## KTlSe in #11
r2SCAN+rVV10 shifted to the HSE06 gap results
long-wavelength refractive index: 2.46
ε_∞: 6.07
index of refraction at 589 nm: 2.82
birefringence Δn at long wavelengths: 0.044
birefringence Δn at 589 nm: 0.233
direct absorption edge (α = 1 μm⁻¹): 2.24 eV

## Rb3Tl3CaCl8 in #166
r2SCAN+rVV10 shifted to the HSE06 gap results
long-wavelength refractive index: 1.72
ε_∞: 2.95
index of refraction at 589 nm: 1.75
birefringence Δn at long wavelengths: 0.020
birefringence Δn at 589 nm: 0.023
Abbe's number: 29

## Li3Tb2DyS6 in #12
r2SCAN shifted to the HSE06 gap results
long-wavelength refractive index: 2.33
ε_∞: 5.43
index of refraction at 589 nm: 2.45
birefringence Δn at long wavelengths: 0.097
birefringence Δn at 589 nm: 0.119
Abbe's number: 15

## C15H13BrO5S in #2
r2SCAN+rVV10 shifted to the HSE06 gap results
long-wavelength refractive index: 1.79
ε_∞: 3.21
index of refraction at 589 nm: 1.85
birefringence Δn at long wavelengths: 0.306
birefringence Δn at 589 nm: 0.348
Abbe's number: 19

## LiBaLaS3 in #62
r2SCAN+rVV10 shifted to the HSE06 gap results
long-wavelength refractive index: 2.32
ε_∞: 5.39
index of refraction at 589 nm: 2.44
birefringence Δn at long wavelengths: 0.022
birefringence Δn at 589 nm: 0.031
direct absorption edge (α = 1 μm⁻¹): 3.22 eV

## CeYO2I2 in #99
r2SCAN+rVV10 shifted to the HSE06 gap results
long-wavelength refractive index: 1.97
ε_∞: 3.88
index of refraction at 589 nm: 2.00
birefringence Δn at long wavelengths: 0.087
birefringence Δn at 589 nm: 0.094
Abbe's number: 43

## TiAuGa in #216
r2SCAN shifted to the HSE06 gap results
long-wavelength refractive index: 4.61
ε_∞: 21.2
index of refraction at 589 nm: 5.41
direct absorption edge (α = 1 μm⁻¹): 1.38 eV
calculated absorption onset relative to the band gap: 0.41 eV
direct absorption edge (α = 10 μm⁻¹): 1.64 eV

## Na3LiTh2Se6 in #12
r2SCAN+rVV10 shifted to the HSE06 gap results
long-wavelength refractive index: 2.36
ε_∞: 5.55
index of refraction at 589 nm: 2.51
birefringence Δn at long wavelengths: 0.115
birefringence Δn at 589 nm: 0.149
Abbe's number: 11

## Eu(SeO3)Cl in #62
r2SCAN shifted to the HSE06 gap results
long-wavelength refractive index: 1.85
ε_∞: 3.41
index of refraction at 589 nm: 1.96
birefringence Δn at long wavelengths: 0.119
birefringence Δn at 589 nm: 0.146
direct absorption edge (α = 1 μm⁻¹): 2.73 eV

## CsTcH2F8 in P-1
r2SCAN shifted to the HSE06 gap results
long-wavelength refractive index: 1.53
ε_∞: 2.33
index of refraction at 589 nm: 1.55
birefringence Δn at long wavelengths: 0.080
birefringence Δn at 589 nm: 0.100
direct absorption edge (α = 1 μm⁻¹): 2.36 eV

## ZnSeO3 in P21/c
r2SCAN shifted to the HSE06 gap results
long-wavelength refractive index: 1.83
ε_∞: 3.35
index of refraction at 589 nm: 1.86
birefringence Δn at long wavelengths: 0.124
birefringence Δn at 589 nm: 0.134
Abbe's number: 37

## BaCdBiF in #129
r2SCAN+rVV10 shifted to the HSE06 gap results
long-wavelength refractive index: 3.14
ε_∞: 9.87
index of refraction at 589 nm: 3.92
birefringence Δn at long wavelengths: 0.273
birefringence Δn at 589 nm: 0.684
direct absorption edge (α = 1 μm⁻¹): 1.52 eV

## Tl3La2DyTe6 in #12
r2SCAN+rVV10 shifted to the HSE06 gap results
long-wavelength refractive index: 2.92
ε_∞: 8.54
index of refraction at 589 nm: 3.36
birefringence Δn at long wavelengths: 0.022
birefringence Δn at 589 nm: 0.009
direct absorption edge (α = 1 μm⁻¹): 2.38 eV

## La6CmO12 in #148
r2SCAN shifted to the HSE06 gap results
long-wavelength refractive index: 2.20
ε_∞: 4.86
index of refraction at 589 nm: 2.45
birefringence Δn at long wavelengths: 0.028
birefringence Δn at 589 nm: 0.095
direct absorption edge (α = 1 μm⁻¹): 1.90 eV

## InIrCl6 in C2
r2SCAN+rVV10 shifted to the HSE06 gap results
long-wavelength refractive index: 1.99
ε_∞: 3.95
index of refraction at 589 nm: 2.04
birefringence Δn at long wavelengths: 0.089
birefringence Δn at 589 nm: 0.106
Abbe's number: 24

## Ti2Ni2AlSb in #122
r2SCAN shifted to the HSE06 gap results
long-wavelength refractive index: 4.66
ε_∞: 21.7
index of refraction at 589 nm: 4.56
birefringence Δn at long wavelengths: 0.019
birefringence Δn at 589 nm: 0.736
direct absorption edge (α = 1 μm⁻¹): 0.96 eV